DFT results

At the LDA on r²SCAN+rVV10 geometries level, a slab model of the monoclinic ZrO2 (001) surface (P21/c, free-standing, 6 cation layers) (2×1 cell, bare, doped with 2 Lu for Zr and 1 O vacancy per 54 Å² cell, dopants in the outermost cation layer) (remark: the same calculation in r2SCAN+rVV10 missed its lab check; the doped film is only metastable with the dopants in the middle) shows a Lu segregation energy relative to the film center, negative when favorable of -0.462 eV per Lu.